Computed values

| formula | symmetry | theory | remark | result | lab value |
|---|---|---|---|---|---|
| 2H-aluminium phosphide | - | GFN1-xTB (tight binding) | - | elastic constant C44 30.09 GPa | - |
| Ti2CrWC4 | R-3m | PET-OMat-S (machine-learned potential) | - | elastic constant C44 175.6 GPa; highest zone-center phonon frequency of the computed cell 676.2 cm⁻¹; VRH Poisson's ratio 0.244; polycrystalline longitudinal sound velocity 7.636 km/s; speed of sound (shear waves, polycrystal) 4.446 km/s; Debye temperature derived from elastic moduli 685.0 K | - |
| LiNbO3-type lithium tantalate | - | MACE-MPA-0+D3(BJ) (machine-learned potential) | - | elastic constant C44 96.33 GPa; VRH Poisson's ratio 0.216; polycrystalline longitudinal sound velocity 5.782 km/s; speed of sound (shear waves, polycrystal) 3.478 km/s; Debye temperature derived from elastic moduli 521.8 K | C44 = 96 GPa (single crystal, 298 K, constant field), Poisson's ratio = 0.207 (trigonal, 298 K, Hill average of measured adiabatic single-crystal elastic constants), longitudinal speed of sound = 6.2 km/s (single crystal), transverse speed of sound = 3.514 km/s (trigonal, 298 K, Hill average of single-crystal elastic constants), Debye temperature = 504 K (from elastic constants, tantalum-rich crystal) |
| Hf2Zr2CN3 | R-3m | PET-MAD-S 1.6 (machine-learned potential) | - | elastic constant C44 168.6 GPa; VRH Poisson's ratio 0.216 | - |
| Cd2Zn2S3Te | P3m1 | PBEsol | doubtful | elastic constant C44 16.49 GPa; VRH Poisson's ratio 0.364; polycrystalline longitudinal sound velocity 4.022 km/s; speed of sound (shear waves, polycrystal) 1.858 km/s; Debye temperature derived from elastic moduli 216.3 K | - |
| BaPd2PAs | P4mm | PET-OMAD-S (machine-learned potential) | - | elastic constant C44 26.75 GPa | - |
| InAlSb2 | P-4m2 | PBE | - | elastic constant C44 30.71 GPa; VRH Poisson's ratio 0.267; polycrystalline longitudinal sound velocity 3.954 km/s; speed of sound (shear waves, polycrystal) 2.228 km/s; Debye temperature derived from elastic moduli 230.4 K | - |
| YGaO3 | R32 | PBEsol | - | elastic constant C44 60.00 GPa; VRH Poisson's ratio 0.335; polycrystalline longitudinal sound velocity 6.723 km/s; speed of sound (shear waves, polycrystal) 3.349 km/s; Debye temperature derived from elastic moduli 489.1 K | - |
| CdHgSTe | R3m | Stillinger-Weber (force field) | - | elastic constant C44 19.69 GPa; VRH Poisson's ratio 0.322; polycrystalline longitudinal sound velocity 3.417 km/s; speed of sound (shear waves, polycrystal) 1.752 km/s; Debye temperature derived from elastic moduli 190.0 K | - |
| Hf5SiN8 | R-3m | SevenNet-l3i5 (machine-learned potential) | - | elastic constant C44 53.64 GPa; highest zone-center phonon frequency of the computed cell 742.0 cm⁻¹; VRH Poisson's ratio 0.353; polycrystalline longitudinal sound velocity 5.461 km/s; speed of sound (shear waves, polycrystal) 2.605 km/s; Debye temperature derived from elastic moduli 376.4 K | - |
| GaAlNP | P3m1 | PBEsol | doubtful | elastic constant C44 48.94 GPa; VRH Poisson's ratio 0.288; empirically predicted hardness HV 8.236 GPa; polycrystalline longitudinal sound velocity 6.925 km/s; speed of sound (shear waves, polycrystal) 3.780 km/s; Debye temperature derived from elastic moduli 504.4 K | - |
| LuSc2N3 | P-3m1 | PET-OMAD-S (machine-learned potential) | - | elastic constant C44 156.8 GPa; VRH Poisson's ratio 0.174 | - |
| ilmenite sodium niobium oxide | - | PBE | - | elastic constant C44 24.95 GPa; VRH Poisson's ratio 0.288; polycrystalline longitudinal sound velocity 5.572 km/s; speed of sound (shear waves, polycrystal) 3.039 km/s; Debye temperature derived from elastic moduli 426.1 K | - |
| MgZnSe2 | P3m1 | PET-OMAD-S (machine-learned potential) | - | elastic constant C44 14.36 GPa | - |
| Mg4ZnO5 | I4/m | SevenNet-l3i5 (machine-learned potential) | - | elastic constant C44 107.9 GPa; VRH Poisson's ratio 0.248; polycrystalline longitudinal sound velocity 8.103 km/s; speed of sound (shear waves, polycrystal) 4.692 km/s; Debye temperature derived from elastic moduli 725.4 K | - |
| InGaSe2 | P-3m1 | PET-OMat-S+D3(BJ) (machine-learned potential) | - | elastic constant C44 8.73 GPa; VRH Poisson's ratio 0.277 | - |
| PbSiC2 | P3m1 | PBE | - | elastic constant C44 71.34 GPa | - |
| Ag2NiSn | P4/nmm | SevenNet-0 (machine-learned potential) | doubtful: it relaxed to a cell whose proportions differ from the given one's by over 8% | elastic constant C44 10.39 GPa | - |
| ferroelectric LiNbO3 | R3c | PW91 | - | elastic constant C44 31.33 GPa; VRH Poisson's ratio 0.319; polycrystalline longitudinal sound velocity 5.927 km/s; speed of sound (shear waves, polycrystal) 3.056 km/s; Debye temperature derived from elastic moduli 458.9 K | C44 = 60 GPa (single crystal), Poisson's ratio = 0.25, longitudinal speed of sound = 6.57 km/s (acoustic velocity for backward Brillouin scattering), transverse speed of sound = 3.777 km/s (trigonal, single crystal, 293 K, Hill average of single-crystal constants, adiabatic, resonance), Debye temperature = 503 K (diffraction, niobium-rich crystal, X-ray Debye-Waller factor) |
| NbMoCN | P3m1 | PET-MAD-S 1.6 (machine-learned potential) | - | elastic constant C44 142.7 GPa; VRH Poisson's ratio 0.261 | - |
| CrPtTe2 | P-3m1 | PET-OMat-S (machine-learned potential) | - | elastic constant C44 10.02 GPa; VRH Poisson's ratio 0.415; polycrystalline longitudinal sound velocity 3.199 km/s; speed of sound (shear waves, polycrystal) 1.222 km/s; Debye temperature derived from elastic moduli 147.5 K | - |
| ZrSn3Se8 | P-3m1 | PET-MAD-S 1.6+D3(BJ) (machine-learned potential) | - | elastic constant C44 10.24 GPa; VRH Poisson's ratio 0.269 | - |
| Al4As3PO16 | I-4 | MACE-MPA-0+D3(BJ) (machine-learned potential) | - | elastic constant C44 17.14 GPa; highest zone-center phonon frequency of the computed cell 1093 cm⁻¹; AlAsO4–AlPO4 mixing energy (I-4 endmembers as reference) 0.429 meV/atom; VRH Poisson's ratio 0.145; polycrystalline longitudinal sound velocity 4.112 km/s; speed of sound (shear waves, polycrystal) 2.650 km/s | - |
| Pb2SnS2Se | P3m1 | MACE-MPA-0 (machine-learned potential) | - | elastic constant C44 26.08 GPa; VRH Poisson's ratio 0.309; polycrystalline longitudinal sound velocity 3.218 km/s; speed of sound (shear waves, polycrystal) 1.692 km/s; Debye temperature derived from elastic moduli 186.6 K | - |
| AlB4N5 | R3m | PET-OMat-S (machine-learned potential) | - | elastic constant C44 203.1 GPa | - |
| Mo2Co | I4/mcm | EAM (force field) | - | elastic constant C44 131.9 GPa | - |
| ZnGeN2 (zinc germanium nitride) | R3m | PET-MAD-S 1.6 (machine-learned potential) | - | elastic constant C44 78.64 GPa; VRH Poisson's ratio 0.266; polycrystalline longitudinal sound velocity 6.818 km/s; speed of sound (shear waves, polycrystal) 3.850 km/s; Debye temperature derived from elastic moduli 564.6 K | - |
| Ga4P2AsSb | P3m1 | MACE-MPA-0 (machine-learned potential) | - | elastic constant C44 31.06 GPa; VRH Poisson's ratio 0.281; empirically predicted hardness HV 5.036 GPa | - |
| BeZn4Se5 | I-4m2 | PET-OMat-S (machine-learned potential) | - | elastic constant C44 39.85 GPa; VRH Poisson's ratio 0.281; polycrystalline longitudinal sound velocity 4.479 km/s; speed of sound (shear waves, polycrystal) 2.472 km/s; Debye temperature derived from elastic moduli 291.4 K | - |
| PtNiCuAl2 | P3m1 | EAM (force field) | - | elastic constant C44 38.60 GPa | - |
| CoNiCu | P3m1 | MACE-MPA-0 (machine-learned potential) | - | elastic constant C44 67.72 GPa; VRH Poisson's ratio 0.299; polycrystalline longitudinal sound velocity 5.596 km/s; speed of sound (shear waves, polycrystal) 2.998 km/s; Debye temperature derived from elastic moduli 444.7 K | - |
| Zn5SSe2Te2 | R3m | SevenNet-0+D3(BJ) (machine-learned potential) | - | elastic constant C44 16.02 GPa | - |